Calculated properties

When the reaction HF(g) → HF(surface, split or whole) on surface formed by adsorbing HF on bare GaN(101̄0) at an areal density of 4.1 nm⁻² (0.99 nm^2 surface supercell) is calculated with RPBE//r2SCAN+rVV10 (remark: not checked against measurements), the ΔE_r averaged over coverage from 0 to this value is -2.37 eV and the mean reaction energy between 3.0 nm⁻² and this coverage is -2.47 eV. We ran r2SCAN+rVV10 on non-polar orthorhombic (Pbcn) Hf0.5Zr0.5O2 with La on 6.25% of the cation sites and F on 3.12% of the anion sites (stress-free, one quasi-random Hf15Zr15La2O62F2 cell) (remark: not checked against measurements) and found that its shortest pseudocubic lattice parameter is 5.024 angstrom, its intermediate pseudo-cubic cell parameter is 5.217 angstrom and its length of the longest pseudocubic cell edge is 5.683 angstrom. We ran ωB97M-V/C-PCM//B3LYP-D4 on hydrolysis of the Ge–Si bond in the SiGe cluster model Ge(OH)₂F-SiH₃ by H2O in aqueous solution (in neat water with 3 additional explicit waters, associative route) (remark: this method missed its lab check) and found that its ΔG_RC relative to isolated reactants (T = 25 °C) is 13.5 kJ mol⁻¹, its G(TS1) − ΣG(isolated reactants) at 25 °C (Ge–O bond formation and 2 H transfers) is 64.6 kJ mol⁻¹, its relative free energy ΔG of the adduct IM1 at 25 °C (separated reactants taken as zero) is 54.7 kJ mol⁻¹, its Gibbs energy of the 2nd intermediate with respect to the infinitely separated reactants at 25 °C (bond ruptured, new group attached to the centre) is 195.9 kJ mol⁻¹, its Gibbs free energy change at 25 °C from the separated reactants to the third transition state (2 H transfers) is 200.5 kJ mol⁻¹ and its ΔG(separated reactants → product complex) at 25 °C is 7.8 kJ mol⁻¹. We ran B2GP-PLYP-D3(BJ)//ωB97X-D3(BJ) on the gas-phase dissociative ionization e⁻ + Ru(dmbd)(CO)3 → Ru(CO)3 + dmbd⁺ + 2 e⁻ (dmbd: 2,3-dimethylbutadiene) (remark: not checked against measurements) and found that its 0 K thermochemical threshold energy is 11.50 eV. When interstitial silver (Agᵢ) diffusion in tetragonal tungsten silicide (WSi₂) (I4/mmm) is calculated with PBEsol on r2SCAN geometries (remark: not checked against measurements; may not be converged with the cell's size), the E_sol of Ag at the highest saddle point (μ_Ag = E_bulk) is 9.70 eV. We ran DFT (PBEsol) on substitutional Pd (Al site) at the 1/2⟨110⟩ dislocation of edge character in cubic Al (Fm3̄m) (1/2⟨110⟩(111) slip system, dislocation line along ⟨112⟩, one defect every 9.8 Å along the dislocation) and found that its Pd nearest-neighbour distance at the dislocation core is 2.62 angstrom, its Löwdin atomic charge of Pd at the dislocation core is 0.50 e, its separation between the most favourable binding site and the centre of the dislocation core is 3.6 angstrom and its excess Voronoi volume of its most stable site in the clean dislocation core is -2.0 %. When the removal of one surface atom as InF(g) on surface formed by adsorbing HF on bare InP(110) at an areal density of 4.1 nm⁻² (1.47 nm^2 surface supercell) is calculated with rev-vdW-DF2//r2SCAN+rVV10 (remark: not checked against measurements; a rebuilt layer, which a real surface needn't reach; an upper bound), the removal energy at the easiest site found, with any ligands taken from the surface is 2.38 eV. When initially bare monoclinic HfO2(-111), after replacing 5.3 O per nm² by S (1.31 nm² cell) is calculated with r2SCAN+rVV10, the ΔE_vac vs. the unmodified surface (referenced to the potential deep in the slab) is 1.41 eV. When h-BN-like bulk AlN (layers kept flat) with 4.17% cation-site Ti and 4.17% anion-site C substitution (no applied stress, one SQS realization with cell contents Al₄₆Ti₂C₂N₄₆) is calculated with r2SCAN meta-GGA (remark: not checked against measurements), the total energy difference with respect to the wurtzite phase is 204.3 meV per formula unit. When an ordered monolayer of the thiol C11H24OS (R-SH → RS* + ½ H2, R = 11-hydroxyundecyl) on (110) face of bare molybdenum (grafting density 4.09 molecules/nm², 2 per simulation cell) is calculated with rev-vdW-DF2 (remark: not checked against measurements), the per-molecule reaction energy ΔE_r (from the uncoated surface and gaseous reactant, ΔE_r < 0 favorable) is -3.38 eV, the area-normalized reaction energy with respect to the uncoated substrate and the vapor (negative values favorable) is -13.8 eV/nm² and the bare-surface work function Φ_0 is 4.83 eV. When the F⁻ + GaO⁺ ion-pair channel of gas-phase GaOF under electron impact is calculated with ωB97M-V//ωB97X-D3(BJ) (remark: not checked against measurements; unsure, as CCSD(T) disagrees), the 0 K thermochemical threshold energy is 11.04 eV. When the reaction 4/3 CoAl(s) + [CoCl2]2(g) → 10/3 Co(s) + 2/3 [AlCl3]2(g) is calculated with r2SCAN+rVV10//rev-vdW-DF2 (remark: this method missed its lab check, putting depositions too far uphill), the electronic energy change of the reaction, ΔE is -4.08 eV, the reaction free energy at 200 °C with each gas at 1 bar is -3.56 eV, the reaction free energy at 300 °C with each gas at 1 bar is -3.46 eV and the reaction free energy at 400 °C with each gas at 1 bar is -3.36 eV. We ran binary-encounter-Bethe (BEB) theory on Hartree-Fock orbitals with an ωB97M-V threshold on gaseous Si(nPr)F2 (name: difluoro(propyl)silicon) (remark: not checked against measurements) and found that its electron-impact ionization rate constant (Maxwellian EEDF, T_e = 2 eV) is 2.4e-16 m³/s, its electron-impact ionization rate constant (Maxwellian EEDF, T_e = 3 eV) is 1.8e-15 m³/s, its electron-impact ionization rate constant (Maxwellian EEDF, T_e = 5 eV) is 1.2e-14 m³/s and its electron-impact ionization rate constant (Maxwellian EEDF, T_e = 10 eV) is 7e-14 m³/s. When beryllium substituting for carbon in 4H-SiC (at a cubic (k) C lattice site, total spin moment 1 μB in the +3 charge state and 0 μB in the +2 charge state) is calculated with HISS (remark: it has rearranged away from the named sites), the generalised configuration coordinate offset ΔQ between the +3 and +2 charge states is 2.16 amu^½ Å and the largest atomic displacement between the +3 and +2 charge states is 0.27 angstrom. When the reaction MoF6 → MoF5* + F* at a full inhibitor layer of ethanol (bound by EtOH + OH* → C2H5O* + H2O; 3.4 per nm²) on non-crystalline SiO₂ with 4.1 surface OH groups per square nanometer (A = 1.45 nm², P = 10 Pa) is calculated with transition-state theory on r2SCAN+rVV10 (remark: not checked against measurements; one patch of a glass that a learned potential made; the slab has a lower form; with estimated vibrations), the log10 of the attempt frequency for reaction from the adsorbed state in s⁻¹ at 400 °C is 11.3 and the log10(k/s⁻¹) from the adsorbed state at 400 °C is 6.1. When gaseous NiCl2(OMe2) (name: dichloro(dimethyl ether)nickel) is calculated with binary-encounter-Bethe (BEB) theory on Hartree-Fock orbitals with an ωB97M-V threshold (remark: not checked against measurements; Hartree-Fock's electronic state may differ from DFT's), the electron-impact ionization rate constant (Maxwellian EEDF, T_e = 2 eV) is 2.5e-16 m³/s, the electron-impact ionization rate constant (Maxwellian EEDF, T_e = 3 eV) is 2.4e-15 m³/s, the electron-impact ionization rate constant (Maxwellian EEDF, T_e = 5 eV) is 1.8e-14 m³/s and the electron-impact ionization rate constant (Maxwellian EEDF, T_e = 10 eV) is 9.8e-14 m³/s. When SOCl2 adsorbed on bare Rh(111) (coverage 1.01 per nm², reacted: split into SO (on Rh) and 2 × Cl (on Rh), 2 S-Cl bonds opened) is calculated with vdW-DF2 (remark: the same calculation in r2SCAN+rVV10 missed its lab check; other products may be lower), the reactive adsorption energy relative to the gas-phase molecule (negative = exothermic) is -4.23 eV. We ran HSE06-D3(BJ) on r2SCAN+rVV10 geometries on a bilayer of WSSe (S-W-Se from the bottom) on WSe2 midway between AbA BcB and AbA CaC stacking (stacking listed bottom to top, anions in uppercase, layers strained to a common in-plane lattice constant) (remark: not checked against measurements) and found that its potential step (top vacuum minus bottom vacuum) is 697.6 mV. We ran LC-ωPBE-D3(BJ)/SMD//B3LYP-D4 on the aqueous cleavage of the Si-O bond of SiF2-O in the ring SiF2O(SiH2O)3 (a cluster model of SiO2) by water (helped by H3PO4) (associative pathway, 3 additional explicit waters, etchant concentration 1 mol/L) (remark: this method missed its lab check) and found that its overall free-energy barrier ΔG‡ (25 °C, largest climb from the reactants or any earlier minimum) is 47.8 kJ mol⁻¹ and its base-10 logarithm of the per-bond Eyring rate in s⁻¹ at 25 °C and an etchant concentration of 1 mol L⁻¹ is 4.4. We ran r2SCAN+rVV10 on a substrate-free Hf₀.₅Zr₀.₅O₂ film 5 cation layers thick, cut parallel to the (1̄11) plane of the monoclinic P21/c crystal (alternating planes of hafnium and zirconium, uptake of 1 HF per 44 Å² cell on each face) (remark: not checked against measurements; sensitive to the arrangement of H) and found that its effective co-ordination number of cation layer 1, counting inwards from the face whose vacuum level is higher is 6.2, its effective co-ordination number of cation layer 2, counting inwards from the face whose vacuum level is higher is 6.8, its effective co-ordination number of cation layer 3, counting inwards from the face whose vacuum level is higher is 6.7, its effective co-ordination number of cation layer 4, counting inwards from the face whose vacuum level is higher is 6.8 and its effective co-ordination number of cation layer 5, counting inwards from the face whose vacuum level is higher is 6.2. We ran r2SCAN meta-GGA on N on As's site in cubic BAs (F-43m) and found that its Bader charge of the N atom in charge state 0 is -2.00 e and its Bader charge of the N atom in charge state -1 is -2.19 e. When an isolated pair of neutral Ne and Y atoms (lowest electronic state found, relative to the separate atoms) is calculated with scalar-relativistic LDA (remark: not checked against measurements), the interatomic potential at 3 Å is -0.011 eV and the interatomic potential at 3.25 Å is -0.026 eV. When a surface Al atom (bonded to 6 Ru and 3 Al, and to Si of the adsorbate; 0.1 Å below the adsorbate-free surface's top heavy atom; one of 2 alike) beside intact adsorbed SiH3 on bare RuAl(110) (coverage 1.00 per nm²) is calculated with RPBE ΔSCF on r2SCAN+rVV10 geometries (remark: its lab check passed, but had no case like this; partly dissociated, with a bond stretched by over 18%; at best metastable, as a reacted form is lower), the ΔE_B(Al 2p3/2) relative to the substrate line is 0.03 eV. We ran r2SCAN ΔSCF on HSE06 geometries on a Ga atom (bonded to 4 N at 1.94 to 1.96 Å; 6.2 Å into the GaN from the interface at the Ga face (0001) of GaN) in a stack of Al₀.₅Ga₀.₅N/GaN(0001) with the Al₀.₅Ga₀.₅N coherently strained to the substrate (remark: atoms' shifts narrowly missed their lab check; one small model of the interface; the alloy is an ordered stand-in) and found that its Ga 2p binding energy shift relative to the average inside the GaN layer is 0.00 eV. When H-covered Ni(100) at a coverage of 1.0 H atoms/nm², starting from the clean surface (0.96 nm^2 surface supercell) is calculated with r2SCAN+rVV10, the back-bond scission count per cell is 0.0. When anti-post-perovskite V₃PN (r2SCAN-relaxed structure, a < c < b) is calculated with DFT (PBEsol), the ρλ along the a axis at constant λ is 9.19 ×10⁻¹⁶ Ω m², the b-axis ρ₀λ figure of merit in the constant-mean-free-path approximation is 16.9 ×10⁻¹⁶ Ω m², the (ρ₀λ)_c, constant mean free path is 8.51 ×10⁻¹⁶ Ω m² and the product of bulk resistivity and electron mean free path ρ_0λ (constant λ, conductivity averaged over directions) is 10.5 ×10⁻¹⁶ Ω m². We ran rev-vdW-DF2 on the reaction H2* → 2 H* on Ru(0001) precovered with 1.3 dmbd per nm² (1.59 nm² cell, dmbd: 2,3-dimethylbutadiene) and found that its r‡(H–H), breaking bond is 1.14 angstrom, its abs(ν_imag) at the TS, rigid slab is 710 cm⁻¹, its q_Bader(ads) at the TS is -0.14 e and its ZPE(TS) − ZPE(reactant state) is -0.07 eV. We ran r2SCAN-D4//ωB97X-D3(BJ) on the gas-phase dissociative ionization e⁻ + SiH3(NC4H8) → SiH3 + NC4H8⁺ (rearranged) + 2 e⁻ (ligand: pyrrolidino) (remark: not checked against measurements) and found that its 0 K thermochemical threshold energy is 8.79 eV. When a surface N atom (bonded to H and Si, and to Hf of the adsorbate; donating an H bond to N; level with the adsorbate-free surface's top heavy atom) beside the adsorbed product of the step N-H* + HfCl4 → N-HfCl3* + HCl on β-Si₃N₄(101̄0) (4.5 NH₂/nm², 4.5 NH/nm²) (at a coverage of 0.76/nm²) is calculated with HSE06 ΔSCF on r2SCAN+rVV10 geometries (remark: its lab check passed, but had no case like this; the product may have lower forms), the N 1s core ionization energy (relative to the vacuum level of the surface with no adsorbate, calibrated using one experimental peak) is 401.10 eV and the ΔE_B(N 1s) relative to the substrate line is -0.30 eV. When a Ga atom (bonded to 4 O; 3.94 Å from the defect) at an O vacancy holding two H (charge +2; as one H on metal and a hydroxyl; the missing O was bonded to 2 In, 1 Ga and 1 Zn; nearest metals Zn at 2.0 Å, Ga at 2.1 Å, In at 2.6 Å, In at 2.7 Å and Ga at 3.3 Å) in low-density a-InGaZnO₄ (ρ = 4.75 g/cm³) is calculated with r2SCAN meta-GGA (remark: not checked against measurements; a learned potential made the glass; without the cell's charged background, about 0.2 eV higher per unit of positive charge; with the core hole its sign may differ), the Ga 1s binding energy shift in the initial-state approximation, relative to the Ga mean in the pristine film is -0.18 eV and the initial-state Ga 1s core-level binding energy shift relative to the same atom in the defect-free structure is -0.08 eV. We ran spin-polarized r2SCAN+rVV10 on geometries relaxed without spin on the short-circuited Pt/BaTiO₃/Pt heterostructure (tetragonal P4mm film, all layers (001)-oriented) (17 cation planes thick, ending in BaO, at -3% biaxial strain, fcc Pt strained to fit the film, single domain) (remark: the same calculation in r2SCAN+rVV10 missed its lab check; an interface reacted; includes any change in the interface's bonding) and found that its n-type Schottky barrier for P away from the electrode relative to P toward it is -0.31 eV. When the reaction MoCl5 → MoCl5* (between the inhibitors) at a full inhibitor layer of 1-hexene (bound by BuCHCH2 → C6H11* + ½ H2; 3.4 per nm²) on bare tungsten(110) (simulation cell cross-section 1.48 nm²) is calculated with r2SCAN+rVV10 (remark: not checked against measurements; the inhibitors move aside, over an unknown barrier; the top may be a constrained point on the way into the layer), the transition-state energy relative to the separated reactants is -1.60 eV.